GaF₃(011̄2) surface at a six-coordinate site, reaction Ga* + 3 F* + 3 HBr(g) → Ga vacancy + GaBr3(g) + 3 HF(g) at a top Ga atom (originally bonded to 6 F), lateral cell area of 2.01 nm² by rev-vdW-DF2//r2SCAN+rVV10 (remark: r2SCAN+rVV10 missed its lab check on which materials etch) → overall ΔE per removed atom 2.10 eV
HCHO(ads) → HCO(ads) + H(ads) on Mo(110) at a C₆H₆ precoverage of 1.7 nm⁻², simulation cell of 1.75 nm² in the surface plane by r2SCAN+rVV10//rev-vdW-DF2 (remark: the same calculation in rev-vdW-DF2 missed its lab check on clean surfaces' barriers; the clean surface's cell may differ in width) → difference in gas-referenced transition-state energy between the covered and clean surfaces (covered − clean) -0.02 eV
adsorbate-free W(110), C atom (in CH3Al; bonded to 3 H and Al) of the adsorbed product of the step AlMe2* → AlMe* + Me* (earlier: AlMe3 monomer dissociates at its bond to Me), adsorbate coverage of 0.88 per nm² by PBEsol ΔSCF on r2SCAN+rVV10 geometries (remark: its lab check passed, but had no case like this; the product may have lower forms; a charge-transfer final state, so the main line may lie higher) → E_B(C 1s) (E_F = 0, calibrated to one experimental line) 283.49 eV
bare Re(0001), ordered monolayer of the phosphonic acid C12H27O3P (R-PO(OH)2 → RPO3H* + ½ H2, R = dodecyl), 5.08 molecules per nm², 1 per cell by BEEF-vdW on rev-vdW-DF2 geometries (remark: not checked against measurements) → average reaction energy per adsorbate (uncoated surface and gas as reference, negative = favourable) -2.24 eV, Φ_bare 5.23 eV
m-HfO₂, Ti incorporated on the Hf sublattice neighboring Zr incorporated on the Hf sublattice (Ti(Hf)–Zr(Hf)), charge -2, spin 1, about C1 symmetry, nucleus: Zr with 7 O at 1.96 to 2.31 Å, part of the defect, 3.91 Å from the atom with the most spin by HSE06 (remark: hardly checked against measurements for such a metal; the isotropic part is numerically unsure by about 3 MHz; the isotropic part lacks core polarization) → smallest-magnitude principal value of the ⁹¹Zr hyperfine tensor 1.10 MHz, A(⁹¹Zr) principal value (middle in magnitude) 1.34 MHz, A(⁹¹Zr) principal value (largest in magnitude) 2.48 MHz
ferroelectric o-phase (Pca21) HfO₂ (001) layer between two grounded Ti-terminated TiN (111) contacts, 8 cation planes thick, rock-salt TiN strained to fit the film, abrupt single-domain model, polarization counted from cubic fluorite, with 1 O removed for each outermost cation at its top interface, polarized toward the top interface, planes counted from the interface that the polarization points away from by r2SCAN+rVV10 (remark: not checked against measurements) → Bader charge averaged over the cations in cation plane 1 2.15 e, Bader charge averaged over the cations in cation plane 2 2.65 e, Bader charge averaged over the cations in cation plane 3 2.66 e, Bader charge averaged over the cations in cation plane 4 2.66 e, Bader charge averaged over the cations in cation plane 5 2.66 e, Bader charge averaged over the cations in cation plane 6 2.65 e
bare Al(111), ordered monolayer of the phosphonic acid C18H39O3P (R-PO(OH)2 → RPO3H* + ½ H2, R = octadecyl), 4.15 molecules per nm², 2 per cell by rev-vdW-DF2 → no. of gauche bonds in tails 0 per cell, mean number of surface anchoring bonds 2 per molecule, average O–Al bond length (molecule–surface) 1.96 Å
SiC [F4̄3m, #216], Sn on Si's site at the C core of the 90° Shockley partial, Burgers vector 1/6⟨112⟩, line along ⟨110⟩, glide plane (111), core structure: glide set, with the double-period reconstruction, one defect per 12.3 Å of line by HSE06 on r2SCAN geometries (remark: the same calculation in r2SCAN missed its lab check in Si) → binding energy to the dislocation (positive = attractive) at a Fermi level 0.55 eV above the VBM 1.00 eV, binding energy to the dislocation (positive = attractive) at a Fermi level 2.23 eV above the VBM 1.00 eV